wurtzite AlN [P6_3mc, #186], titanium-for-aluminum substitution (Ti_Al) | HSE | distance from the Ti atom to its nearest neighbour, N (charge +1): 1.91 Å | displacement of the Ti atom from the lattice site (charge +1): 0.04 Å | distance from the Ti atom to its nearest neighbour, N (charge 0): 1.95 Å | displacement of the Ti atom from the lattice site (charge 0): 0.11 Å | distance from the Ti atom to its nearest neighbour, N (charge -1): 2.06 Å | displacement of the Ti atom from the lattice site (charge -1): 0.24 Å
β-Si3N4, titanium-for-silicon substitution (Ti_Si) | DD-RSH-CAM (remark: this charge state isn't settled) | distance from the Ti atom to its nearest neighbour, N (charge +1): 1.86 Å | displacement of the Ti atom from the lattice site (charge +1): 0.07 Å | distance from the Ti atom to its nearest neighbour, N (charge 0): 1.87 Å | displacement of the Ti atom from the lattice site (charge 0): 0.07 Å | distance from the Ti atom to its nearest neighbour, N (charge -1): 1.93 Å | displacement of the Ti atom from the lattice site (charge -1): 0.15 Å